Computed values

r2SCAN+rVV10 shifted to the HSE06 gap predicts that monoclinic UGa2InCl8 (space group P2/m) has a refractive index for 589 nm light polarised at an angle of 26° to the a-axis of 1.78, a refractive index n for 589 nm light polarised at 31° to the c axis of 1.98 and a refractive index along the b axis at 589 nm of 2.16. r2SCAN+U gives orthorhombic V2RaO5 (space group Pmmn) a density of states effective mass for electrons of 12 m_e, an effective density of states for electrons at room temperature of 1.1e+21 cm^-3, a ΔE to next CB (same spin) of 0.02 eV, a hole effective mass of 9.6 m_e, a density-of-states mass md* for holes of 15 m_e and a 300 K effective density of valence-band states NV of 1.4e+21 cm^-3. r2SCAN predicts that monoclinic RhCa2Si2 (space group C2/m) has a 450 nm reflectance of 43 %, a 550 nm reflectance of 45 %, a 633 nm reflectance of 45 % and a 650 nm reflectance of 45 %. r2SCAN predicts that hexagonal Bi2NiSc6 (space group P-62m) (remark: metallic, and in good metals electrons carry most of the heat) has a Pugh's ratio B/G of 1.74, a longitudinal sound velocity of 4.61 km s⁻¹, a vt of 2.63 km s⁻¹, an average sound velocity of 2.93 km s⁻¹, a Debye temperature (ΘD) of 307 K and an amorphous limit of the lattice thermal conductivity of 0.68 W/m-K.